{"compound": "corundum-type In2O3", "space_group": "R-3c", "system": "(0001) surface, 12.1 Å film", "method": "PBEsol+D3(BJ)", "electron affinity [eV]": 5.09, "lab value": "In2O3 (Ia-3): electron affinity = 4.5 eV"}
{"compound": "InGaNAs", "space_group": "P3m1, No. 156", "system": "(11-20)-oriented surface, 5.6 Å thick film", "method": "PBE", "IP [eV]": 4.80}
{"compound": "MnSe", "space_group": "Fm-3m, No. 225", "system": "(001)-oriented surface, 5.1 Å thick film", "method": "PBE", "remark": "doubtful: it includes the strain energy of another functional's geometry", "surface energy γ [J m-2]": -0.01}
{"compound": "NbFeCo3Cu3", "space_group": "P-4m2, No. 115", "method": "PBEsol", "electronic density of states near the Fermi level (within about 0.4 eV) [states/eV per atom]": 0.759, "spin polarization near the Fermi level [%]": -47.44, "largest atomic spin magnetic moment [μB]": 2.792}